Computed values

We ran DFT-LDA on the Bi_W defect in tungstic oxide in P-42_1m (doped with 25% bismuth) (remark: doubtful) and found that its total spin moment per cell is 0.233 Bohr magnetons and its largest on-site spin moment is 0.035 Bohr magnetons.
When a neutral K interstitial in KNaTiF6 in P312 (27-atom cell) is calculated with DFT (PBEsol), the total spin moment per cell is 1 Bohr magnetons and the largest on-site spin moment is 0.260 Bohr magnetons.